Computed values

trigonal RbSc<sub>2</sub>HfTi<sub>2</sub>N<sub>6</sub> (P-3m1) by r²SCAN → ρ<sub>calc</sub> 6.19 g/cm³, cohesive energy E<sub>c</sub> 6.17 eV/atom, density of states at the Fermi level 0.13 per eV per atom
hexagonal BaFe<sub>3</sub>Si<sub>3</sub> (P6<sub>3</sub>/m) by r²SCAN → average volume per atom 20.5 Å3/atom
rhombohedral NaDySe<sub>2</sub> (R-3m) by r2SCAN+rVV10 → formation enthalpy -2.00 eV/atom
triclinic Ag<sub>8</sub>MnGa<sub>7</sub>O<sub>8</sub>S<sub>8</sub> (P1) by r2SCANh → magnetic moment per atom 0.12 μB/atom
HgBe2Te3 (Cmc21) by r2SCAN+rVV10 → formation enthalpy -0.33 eV/atom
trigonal V<sub>2</sub>Hg<sub>2</sub>C (0001) surface (P-3m1) by r²SCAN → electron work function 4.65 eV
orthorhombic ZnAl<sub>2</sub>As<sub>2</sub>Te (Pca2<sub>1</sub>) by r²SCAN → shear modulus μ 36 GPa, elastic modulus (E) 91 GPa
orthorhombic YPd (102) surface (Pnma) by r²SCAN → E<sub>surf</sub> 1.21 J m⁻²